[r2SCAN+rVV10] C9H11BO4 (space group P-1, triclinic): bulk modulus K = 16 GPa
[r²SCAN] Y2InAl2 (space group P4/mbm): V/N = 23.7 Å^3/atom
[r²SCAN] LaSc2Zn3 (space group P4/mmm, tetragonal): ⟨ε2^inter⟩ (800–2500 nm) = 28
[r²SCAN] FeB-type EuCu: average QTAIM charge of Eu = 1.06 e, average QTAIM charge of Cu = -1.06 e
[r²SCAN] Ta6Mn5Ru (space group Immm, orthorhombic): ρλ product along the least favorable axis = 20.4 ×10⁻¹⁶ Ω m²
[r²SCAN] HfGaSn (space group Cmcm, orthorhombic): imaginary part of the interband dielectric function at 0.5 eV = 28, imaginary part of the interband dielectric function at 0.75 eV = 19, imaginary part of the interband dielectric function at 1 eV = 21, imaginary part of the interband dielectric function at 1.25 eV = 26, imaginary part of the interband dielectric function at 1.5 eV = 23, imaginary part of the interband dielectric function at 2 eV = 30
[r2SCAN+rVV10 shifted to the HSE06 gap] K2BrCl (space group R-3m, rhombohedral): E_onset (direct absorption, α = 1/μm) = 5.89 eV, calculated energy difference ΔE (absorption onset minus band gap) = 0.03 eV, E_onset (direct absorption, α = 10/μm) = 6.84 eV, direct-transition absorption coefficient α(589 nm) = 0.00 per μm, ideal solar cell efficiency η (thickness L = 0.5 μm, direct absorption) = 0.0 %
[r²SCAN] Ba2ZnGe2 (space group C2/m, monoclinic): reflectivity at 450 nm = 45 %, reflectivity at 550 nm = 42 %, reflectivity at 633 nm = 43 %, reflectivity at 650 nm = 42 %
[r2SCAN+rVV10] KGeAsSe3 (space group P21/m, monoclinic): electron DOS effective mass = 1.3 m_e, NC (300 K) = 3.7e+19 cm^-3, energy difference between the first and second conduction bands = 0.29 eV, hole mass = 0.56 m_e, mdh* = 2.3 m_e, effective density of states in the valence band at 300 K = 8.7e+19 cm^-3
[r²SCAN] CaBi2F11 (space group Ibam, orthorhombic): DOS at EF = 0.22 per eV per atom
[r2SCAN+U] Cd2FeGeO4 (space group P1, triclinic): average spin moment per Fe atom including induced moments = 4 μ_B
[r2SCAN+rVV10 shifted to the HSE06 gap] C10H4O2S4 (space group P-1, triclinic): refractive index n for 589 nm light polarised nearly normal to the b–c plane = 1.78, 589 nm refractive index for polarization 46° off the c-axis = 2.48, refractive index at 589 nm for light polarized at 39° to b = 3.02